compound, symmetry, case, method, result
orthorhombic ScRhGe, Pnma, (201) slab, r2SCAN+rVV10, work function 4.04 eV
tetragonal Ag₂BeSnTe₄, I4̄, -, HSE06, calculated least direct gap 1.16 eV
C40 tantalum digermanide, -, (112̄1) slab, r²SCAN, surface energy 1.47 J/m2
orthorhombic Sc₆Rh₂Al, Immm, (010) slab, r²SCAN, work function 2.87 eV
monoclinic Cu₂GeSe₂S, Cc, -, HSE06, calculated least direct gap 0.87 eV; calculated band gap with spin-orbit coupling 0.85 eV; density 5.20 g/cm³; energy above competing phases 0 meV/atom
tetragonal MnFe₂Co₃, P4/mmm, -, r²SCAN, largest atomic moment 3.34 μB; magnetisation 2.36 T; size of the spin polarisation at Fermi level 78 %; lead of parallel spins over the best other order 183 meV per magnetic atom
monoclinic iridium diboride (IrB₂), C2/m, -, r²SCAN, volume 9.3 Å³/atom
Tl2CaSe2, Ibam, -, r2SCAN+rVV10, energy of formation -0.97 eV/atom